First-principles data

MnBeTe2 (Cm) by HSE06 (remark: not the ground state) -> formation energy -0.57 eV/atom
AlCu2BSe4 (#82), (100) face, film thickness 8.1 Å by HSE06 (remark: doubtful: the cells may differ in a second way, such as a distortion that only some of them made, so their differences needn't come from the stated change) -> ionisation energy 6.06 eV
Y4Si3Ge3 (Cm) by PET-OMAD-S (machine-learned potential) -> formation energy -0.81 eV/atom
YScSe2 (Cm) by HSE06 -> average volume per atom 22.0 Å3/atom
AlMoV6 (#200), neutral Mo vacancy (Vac_Mo), 32 atoms per supercell, pure elements as reference by optB86b-vdW (remark: doubtful: it includes the strain energy of another functional's geometry) -> formation enthalpy 3.08 eV
Al2GaYN4 (#6), Zn dopant on a Ga site (Zn_Ga), 1/4 substitution by r²SCAN -> cell length a 5.321 angstrom, cell parameter along the b axis 3.299 angstrom, cell parameter along the c axis 5.669 angstrom, average distance from the impurity site to the 4 nearest atoms 2.010 angstrom, volume change per atom 0.079 %
Pt4S4Se3Te (#6), neutral Pt vacancy (V_Pt) (site 3 of 4), 24-site supercell by vdW-DF2 -> average DOS within approximately ±0.4 eV of the Fermi level 0.238 states/eV per atom
half-Heusler RuVSb (#216), (110) face, film thickness 10.6 Å by HSE06 -> ionisation energy 4.63 eV